Ba2CaWN4 (barium calcium tungsten nitride) (Fddd), at T = 300 K | r²SCAN | frequency at 50% cumulative lattice thermal conductivity for 100 nm grains: 71 cm-1
As1 Te1 Y1 (Pnma) | HSE06 + SOC | Seebeck coefficient at zero doping and T = 300 K: -6 uV/K
NiIrCuGa (Pmmm) | r²SCAN | electric field gradient (EFG) Vzz at iridium nuclei: -17.4 ×10²¹ V/m² | asymmetry parameter of the electric field gradient at Ir: 0.46
Co-Ir-Pd compound CoIrPd (Pmmn) | r2SCAN + SOC | orbital contribution to the Co magnetic moment with spins oriented along the a axis: 0.088 Bohr magnetons | orbital contribution to the Pd magnetic moment with spins oriented along the a axis: 0.017 Bohr magnetons | m_orb(Pd) for M ∥ b: 0.024 Bohr magnetons
LaPd5/6H-SiC(0001) Schottky junction | r²SCAN | interface energy: 0.79 J/m²
Cu2CdGeTe4(110) on SiO2(100) (I-42d) | r2SCAN+rVV10 | interfacial work of separation: 0.39 J/m² | interface dipole potential: -0.60 eV
V-Fe-Ni-Ru compound VFeNiRu (Pmmm) | r2SCAN + SOC | orbital contribution to the Ni magnetic moment with spins oriented along the a axis: 0.016 Bohr magnetons | orbital contribution to the Ru magnetic moment with spins oriented along the a axis: 0.027 Bohr magnetons
EuOs4B4 (europium osmium boride) (P4_2/n) | r²SCAN | Os quadrupolar coupling magnitude: 436 MHz | highest ν_NQR(Os): 231 MHz | asymmetry parameter of the electric field gradient at B: 0.45
Ca6Au2N (calcium gold nitride) (P2_1/c) | r²SCAN | electric field gradient (EFG) Vzz at gold nuclei: 13.2 ×10²¹ V/m² | asymmetry parameter of the electric field gradient at Au: 0.24 | Au quadrupolar coupling magnitude: 175 MHz | highest ν_NQR(Au): 88.4 MHz
Cs1 O12 Se2 Ta3 (P-3m1), W_Ta center, 2d site at (1/3, 2/3, 0.3), at the chemical potential limit minimizing the defect formation energy | r2SCAN with HSE06 band edges | defect formation energy with EF halfway between the VBM and CBM: -0.51 eV
V-Mn-Ga compound V12MnGa3 (Pmmm) | r2SCAN + SOC | anisotropy constant K: 0.0087 MJ/m³ | magnetocrystalline anisotropy energy: 0.012 meV per magnetic atom
monolayer Mo0.75W0.25Se2 stacked on monolayer BiITe | r2SCAN+rVV10 with HSE06 band edges (remark: this method failed a lab check: barrier for holes) | barrier height for holes going from BiITe to Mo0.75W0.25Se2: -0.180 eV
C15H12MoN2O6 (P-1) | r2SCAN+rVV10 shifted to the HSE06 gap | direct optical absorption coefficient α at λ = 589 nm: 8.8 per μm
zincblende gallium(III) antimonide (F-43m) | MS2 | ΔHf: -0.12 eV/atom; vs experiment: formation enthalpy = -43.9 kJ/mol, or -0.227 eV/atom (298 K)
ThNCl (thorium nitride chloride) (P4/nmm) | r²SCAN | h⁺ polaron eff. mass: 3.2 m_e
hexagonal MoS2(0001)/BiS2(110) heterointerface | r2SCAN+rVV10 with HSE06 band edges (remark: this method missed its lab check) | barrier height for electrons going from BiS2 to MoS2: -0.07 eV
LaRh2P2 (lanthanum rhodium phosphide) (P4/nmm) | r²SCAN | lowest volume plasmon energy Ep: 16.56 eV
Ta6Nb2Au (C2/m) | r²SCAN | electric field gradient (EFG) Vzz at gold nuclei: 3.94 ×10²¹ V/m² | asymmetry parameter of the electric field gradient at Au: 0.01
amorphous antimony-tellurium-selenium (53 at.% Sb, 26 at.% Te and 21 at.% Se) | r2SCAN with HSE06's shift (remark: a learned potential made the glass; this method failed a lab check: Tauc gap, between like materials) | calculated band gap energy by the Tauc method: 0.629 eV
CsAuTl (P21/c) | r²SCAN | Au quadrupolar coupling magnitude: 228 MHz | highest ν_NQR(Au): 127 MHz
monoclinic ZrO2 (P21/c), C on Zr's site | r2SCAN with HSE06 band edges (remark: further charges may be stable) | emission FWHM at 300 K for hole capture in charge state -2: 1.00 eV
Ti/InAlAs2(001) Schottky junction | r2SCAN with HSE06 band edges (remark: this method failed a lab check: a barrier's change between two contacts on one III–V crystal; this method failed a lab check: a barrier's change between two nitrides or other such compounds on Si or Ge) | ΦBn: 0.58 eV | ΦBp: 0.78 eV
Mn(SO4)2 (P-1) | r2SCAN+U+rVV10 shifted to the HSE06 gap | principal index of refraction at λ = 589 nm with vibration direction 45° from c: 2.10 | n(589 nm) at 18° from the b axis: 2.24 | refractive index at 589 nm in a direction 48° from the a axis: 2.57
Ca2Ni15Cu2 (R-3m) | r2SCAN + SOC | anisotropy constant K: 0.42 MJ/m³ | magnetocrystalline anisotropy energy: 0.042 meV per magnetic atom | magnetic anisotropy field HK: 2.5 T | hardness parameter κ: 1.69 | upper bound on (BH)_max: 37 kJ/m³
GaVO4 (gallium orthovanadate) (Cmcm), vanadium-on-Ga antisite, optimal growth conditions for forming the defect | r2SCAN with HSE06 band edges | formation energy E_f of the defect with charge 0 for a Fermi level at the top of the valence band: 0.28 eV
Fe3Rh4Ge (iron rhodium germanide) (P4/mmm) | r2SCAN + SOC | μ_orb of Rh (spins ∥ c): 0.014 Bohr magnetons | orbital contribution to the Rh magnetic moment with spins oriented along the a axis: 0.010 Bohr magnetons
Ag2AuZn (P4/mmm) | r²SCAN | electric field gradient (EFG) Vzz at gold nuclei: -8.50 ×10²¹ V/m² | asymmetry parameter of the electric field gradient at Au: 0.00 | Au quadrupolar coupling magnitude: 112 MHz | highest ν_NQR(Au): 56.2 MHz
La-Ir-Au compound La4Ir2Au5 (P2/m), Ir-193 Moessbauer spectrometry | r²SCAN | iridium quadrupole splitting Δ: 4.87 mm/s | electric field gradient (EFG) Vzz at iridium nuclei: 27.9 ×10²¹ V/m² | asymmetry parameter of the electric field gradient at Ir: 0.91
α-Al2O3 (R-3c), Cl on O's site next to Hf on Al's site | r²SCAN (remark: the host may rearrange around Cl_O–Hf_Al(-2); Cl_O–Hf_Al(-1) is lower with its parts further apart) | metastable double acceptor level (−1/−2) above Ev: 6.31 eV
1L-MoS2 covered by a-AlO0.33N0.78 | r2SCAN with hybrid band edges (remark: a learned potential made the glass; this method failed its lab check) | VBO (barrier for holes): 0.627 eV
Cd1 Cu2 Ge1 S2 Se2 (Fmm2) | HSE06 + SOC | undoped Seebeck coefficient at 600 K in the density-of-states scattering model: -996 uV/K | undoped Seebeck coefficient at 900 K in the density-of-states scattering model: -657 uV/K
L10 Ni2FeGa (I4/mmm) | r2SCAN + SOC | anisotropy constant K: -0.87 MJ/m³ | magnetocrystalline anisotropy energy: -0.085 meV per magnetic atom